{"compound": "bare W(110) surface", "system": "MoCl5 adsorbed on a full inhibitor layer of tris(dimethylamino)(methyl)silane (bound by SiMe(NMe2)3 → SiC5H15N2* + C2H6N*; 1.3 per nm²), less one molecule per cell,, supercell area of 1.48 nm²", "method": "transition-state theory on optB88-vdW//r²SCAN+rVV10", "remark": "not checked against measurements; with estimated vibrations", "kB T² d ln k_des/dT for molecular desorption at 400 °C [eV]": 6.25, "log10(k_des/s⁻¹) for molecular desorption at 250 °C": -41.6, "log10(k_des/s⁻¹) for molecular desorption at 400 °C": -28.1, "log10(k_des/s⁻¹) for molecular desorption at 550 °C": -19.6}
{"compound": "amorphous Al2O3 with 7.2 OH/nm²", "system": "MoCl5 adsorbed on a full inhibitor layer of butyl(dimethylamino)dimethylsilane (bound by SiMe2(nBu)(NMe2) + H* → SiC6H15* + C2H7N; 2.7 per nm²), supercell area of 1.11 nm²", "method": "transition-state theory on HSE06-D3(BJ)//r²SCAN+rVV10", "remark": "not checked against measurements; one patch of a glass that a learned potential made; the slab has a lower form; with estimated vibrations", "kB T² d ln k_des/dT for molecular desorption at 400 °C [eV]": 0.57, "log10(k_des/s⁻¹) for molecular desorption at 250 °C": 11.0, "log10(k_des/s⁻¹) for molecular desorption at 400 °C": 12.3, "log10(k_des/s⁻¹) for molecular desorption at 550 °C": 13.0}
{"compound": "SiO2 (amorphous, dried, strained exposed Si, 1.4 free OH/nm²)", "system": "BCl3 adsorbed, supercell area of 1.45 nm²", "method": "transition-state theory on ωB97M-V//r²SCAN+rVV10", "remark": "not checked against measurements; one patch of a glass that a learned potential made; the slab has a lower form", "kB T² d ln k_des/dT for molecular desorption at 250 °C [eV]": 0.56, "log10(k_des/s⁻¹) for molecular desorption at 150 °C": 10.1, "log10(k_des/s⁻¹) for molecular desorption at 250 °C": 11.4, "log10(k_des/s⁻¹) for molecular desorption at 350 °C": 12.2, "log10(k_des/s⁻¹) for molecular desorption at 450 °C": 12.8}
{"compound": "bare Ru(0001) surface", "system": "(2,4-dimethylpentadienyl)(ethylcyclopentadienyl)ruthenium adsorbed on a full inhibitor layer of trimethoxy(propyl)silane (bound by Si(nPr)(OMe)3 → SiC6H15O3* + ½ H2; 1.9 per nm²), less one molecule per cell,, supercell area of 1.57 nm²", "method": "transition-state theory on r²SCAN+rVV10", "remark": "not checked against measurements; with estimated vibrations", "kB T² d ln k_des/dT for molecular desorption at 250 °C [eV]": 1.38, "log10 of the attempt frequency for molecular desorption in s⁻¹ at 250 °C": 18.0, "log10(k_des/s⁻¹) for molecular desorption at 150 °C": 1.5, "log10(k_des/s⁻¹) for molecular desorption at 250 °C": 4.7, "log10(k_des/s⁻¹) for molecular desorption at 350 °C": 6.8}
{"compound": "NH2/NH-terminated amorphous Si3N4 (4.3 NH2/nm², 4.3 NH/nm²)", "system": "HfCl4 adsorbed on a full inhibitor layer of CF3COOH (bound by CF3COOH + NH2* → C2O2F3* + NH3; 3.4 per nm²), less one molecule per cell,, supercell area of 1.16 nm²", "method": "transition-state theory on HSE06-D3(BJ)//r²SCAN+rVV10", "remark": "not checked against measurements; one patch of a glass that a learned potential made; the slab has a lower form; with estimated vibrations", "kB T² d ln k_des/dT for molecular desorption at 250 °C [eV]": 1.09, "log10(k_des/s⁻¹) for molecular desorption at 150 °C": 5.3, "log10(k_des/s⁻¹) for molecular desorption at 250 °C": 7.8, "log10(k_des/s⁻¹) for molecular desorption at 350 °C": 9.5}
{"compound": "amorphous HfO2 with 6.7 OH/nm²", "system": "dichlorobis(cyclopentadienyl)hafnium adsorbed on a full inhibitor layer of (dimethylamino)trimethylsilane (bound by SiMe3(NMe2) + H* → SiC3H9* + C2H7N; 2.5 per nm²), less one molecule per cell,, supercell area of 1.19 nm²", "method": "transition-state theory on ωB97M-V//r²SCAN+rVV10", "remark": "not checked against measurements; one patch of a glass that a learned potential made; with estimated vibrations", "kB T² d ln k_des/dT for molecular desorption at 250 °C [eV]": 1.13, "log10(k_des/s⁻¹) for molecular desorption at 150 °C": 4.2, "log10(k_des/s⁻¹) for molecular desorption at 250 °C": 6.8, "log10(k_des/s⁻¹) for molecular desorption at 350 °C": 8.5}
{"compound": "bare Mo(110)", "system": "benzaldehyde adsorbed, 1.12 nm² cell", "method": "transition-state theory on optB88-vdW//r²SCAN+rVV10", "remark": "not checked against measurements", "kB T² d ln k_des/dT for molecular desorption at 250 °C [eV]": 3.99, "log10(k_des/s⁻¹) for molecular desorption at 150 °C": -27.8, "log10(k_des/s⁻¹) for molecular desorption at 250 °C": -18.7, "log10(k_des/s⁻¹) for molecular desorption at 350 °C": -12.6, "log10(k_des/s⁻¹) for molecular desorption at 450 °C": -8.2}